Simulation summary

Calculations on an O atom (bonded to 3 Ga at 1.84 to 2.04 Å) in amorphous phase of In-Ga-Zn-O with 1:4:1 cation stoichiometry (quenched structure 3, no defects) with r2SCAN with semicore states (remark: such values missed their lab check; a learned potential made the glass) yield a ¹⁷O C_Q of 4.50 MHz.
With DFT-r2SCAN, we obtain for an O atom (bonded to 1 In and 3 Zn; 2.62 Å from the defect) at an O vacancy (charge 0; the missing O was bonded to 1 In and 3 Zn; nearest metals Zn at 1.8 Å, Zn at 1.9 Å, In at 2.2 Å, Zn at 2.8 Å and Zn at 3.4 Å) in amorphous In-Zn oxide (In:Zn = 1:3) (remark: such values missed their lab check; a learned potential made the glass) a ¹⁷O C_Q of -1.58 MHz and an electric field gradient asymmetry parameter of 0.78.
Calculations on an O atom (bonded to 3 Ga; 2.87 Å from the defect) at an O vacancy holding one H (charge -1; as H on metal; the missing O was bonded to 3 Ga; nearest metals Ga at 2.0 Å, Ga at 2.0 Å, Ga at 2.6 Å, In at 3.2 Å and Ga at 3.3 Å) in amorphous InGaO_x (In/Ga = 1/2) with DFT-r2SCAN (remark: such values missed their lab check; a learned potential made the glass; metals trap two of the electrons, and in HSE06 such forms are almost never as stable as charge +1) yield a ¹⁷O C_Q of 5.82 MHz and an electric field gradient asymmetry parameter of 0.31.
Calculations on an O atom (bonded to 4 Zn at 1.92 to 2.14 Å) in amorphous InZnO_x (In/Zn = 1/2) (quenched structure 7, no defects) with r2SCAN with semicore states (remark: such values missed their lab check; a learned potential made the glass; the sign means little, as η is near 1) yield a ¹⁷O C_Q of 2.28 MHz.
With DFT-r2SCAN, we obtain for an O atom (bonded to 1 Ga and 2 Zn; to 1 Ga and 3 Zn without the defect; 3.58 Å from the defect) at an O vacancy holding one H (charge -1; as H on metal; the missing O was bonded to 3 Ga; nearest metals Ga at 1.5 Å, Ga at 1.9 Å, Ga at 2.0 Å, Zn at 2.5 Å and Zn at 3.4 Å) in amorphous GaZnO_x (Ga/Zn = 1/2) (remark: such values missed their lab check; a learned potential made the glass; it may ionize in a larger cell; metals trap two of the electrons, and in HSE06 such forms are almost never as stable as charge +1) a ¹⁷O C_Q of 4.05 MHz and an electric field gradient asymmetry parameter of 0.77.
Calculations on an O atom (bonded to 1 In and 2 Ga; 3.47 Å from the defect) at interstitial H (charge -1; as H on metal; nearest metals In at 1.8 Å, Ga at 2.5 Å, Ga at 2.8 Å, Ga at 2.9 Å and Ga at 3.0 Å) in amorphous In-Ga oxide (In:Ga = 2:1) with LAK on r2SCAN geometries (remark: such values missed their lab check; a learned potential made the glass; usually not the lowest form at this charge; includes a lasting rearrangement of the glass) yield a ¹⁷O C_Q of 5.53 MHz.
Calculations on an O atom (bonded to 2 Ga and 1 Zn; 3.41 Å from the defect) at an O vacancy with one H 3.9 Å away (charge -1; as H on metal; the missing O was bonded to 2 Ga and 1 Zn; the metals nearest to the vacant site are Zn at 1.2 Å, Ga at 1.8 Å, Ga at 2.2 Å, Zn at 3.1 Å and Zn at 3.6 Å) in amorphous phase of In-Ga-Zn-O with 1:3:2 cation stoichiometry with DFT-r2SCAN (remark: such values missed their lab check; a learned potential made the glass; metals trap two of the electrons, and in HSE06 such forms are almost never as stable as charge +1; includes a lasting rearrangement of the glass) yield a ¹⁷O C_Q of 4.92 MHz and an electric field gradient asymmetry parameter of 0.50.
With HSE06 on r2SCAN geometries, we obtain for an O atom (bonded to 3 In and 1 Ga; 2.88 Å from the defect) at interstitial H (charge -1; as a hydroxyl; nearest metals In at 2.6 Å, Zn at 2.6 Å, Zn at 2.6 Å, In at 2.7 Å and In at 2.8 Å) in amorphous phase of In-Ga-Zn-O with 2:1:2 cation stoichiometry (remark: such values missed their lab check; a learned potential made the glass; it may ionize in a larger cell; metals trap two of the electrons, and in HSE06 such forms are almost never as stable as charge +1) a ¹⁷O C_Q of 1.53 MHz.
Calculations on an O atom (bonded to 2 In and 1 Ga; 2.55 Å from the defect) at an O vacancy (charge 0; the missing O was bonded to 3 In and 1 Ga; nearest metals In at 1.7 Å, In at 2.3 Å, Ga at 2.5 Å, Ga at 2.8 Å and In at 2.8 Å) in amorphous phase of In-Ga-Zn-O with 2:3:1 cation stoichiometry with LAK on r2SCAN geometries (remark: such values missed their lab check; a learned potential made the glass) yield a ¹⁷O C_Q of 4.25 MHz.
Calculations on an O atom (bonded to 1 In and 2 Ga; 3.99 Å from the defect) at interstitial H (charge -1; as H on metal; nearest metals Ga at 1.6 Å, Ga at 1.9 Å, Ga at 2.6 Å, Ga at 2.9 Å and Ga at 3.0 Å) in amorphous InGaO_x (In/Ga = 1/5) with DFT-r2SCAN (remark: such values missed their lab check; a learned potential made the glass; usually not the lowest form at this charge) yield a ¹⁷O C_Q of 4.36 MHz and an electric field gradient asymmetry parameter of 0.56.
Calculations on an O atom (bonded to 2 Ga and 1 Zn at 1.81 to 1.96 Å) in amorphous GaZnO_x (Ga/Zn = 2/1) (quenched structure 3, no defects) with r2SCAN with semicore states (remark: such values missed their lab check; a learned potential made the glass) yield a ¹⁷O C_Q of 4.88 MHz.
With r2SCAN with semicore states, we obtain for an O atom (bonded to 1 Ga and 2 Zn at 1.83 to 1.96 Å) in amorphous phase of In-Ga-Zn-O with 1:3:6 cation stoichiometry (quenched structure 5, no defects) (remark: such values missed their lab check; a learned potential made the glass) a ¹⁷O C_Q of -4.10 MHz.